DFT-r2SCAN gives In₂ZnAg₉ (P4/mmm) an optical absorption per unit volume of a small spherical particle in water between 400 and 700 nm of 22 μm²/μm³ and an optical absorption per unit volume of a small spherical particle in water between 700 and 1350 nm of 1.6 μm²/μm³.
r²SCAN+rVV10 predicts that C₁₁H₁₂N₂OS (P-1) has an atomic volume of 9.1 Å3/atom.
DFT-r2SCAN predicts that Pt₄Ni₃Fe (I4/mmm) has a mean Bader effective charge Q_B of Fe of 0.94 e, a mean Bader effective charge Q_B of Ni of 0.38 e and a mean Bader effective charge Q_B of Pt of -0.52 e.
DFT-r2SCAN predicts that Ga₂AgTi (P4/mmm) has a modulus of rigidity (G) of 55.1 GPa, a Young's modulus of 143 GPa, a transverse contraction ratio of 0.30, a ρ of 7.71 g/cc, a hydrostatic bulk modulus of 117 GPa and a universal anisotropy index A^U of 0.20.
r²SCAN+U gives Co2Ti3W(PO4)6 (R3) a μ_0M of 0.052 T.
r²SCAN+rVV10 predicts that Pb₈O₁₃P₂ (C2/m) has a formation energy per atom of -1.75 eV per atom.
DFT-r2SCAN gives Al₂PtTi₃C (Fd-3m) a C11 of 311 GPa, a C12 of 115 GPa and a C44 of 110 GPa.
DFT-r2SCAN predicts that Zn₆Fe₂Mn (C2/m) has a nearest-neighbour Fe–Fe distance of 2.47 Å, a nearest-neighbour bond length d(Mn–Fe) of 2.55 Å, a nearest-neighbour bond length d(Mn–Zn) of 2.55 Å, a nearest-neighbour bond length d(Fe–Zn) of 2.57 Å and a nearest-neighbour Zn–Zn distance of 2.58 Å.